Calculated properties

| crystal | method | remark | transition level above valence band (+2/+1) [eV] | transition level below conduction band (+2/+1) [eV] | transition level relative to the vacuum level (+2/+1) [eV] |
|---|---|---|---|---|---|
| vacancy of Se beside a vacancy of Se across the layer in free-standing monolayer GeSe (puckered) | HSE06 hybrid DFT | an unsure charge correction; such values missed their lab check | -0.40 | 2.31 | -5.51 |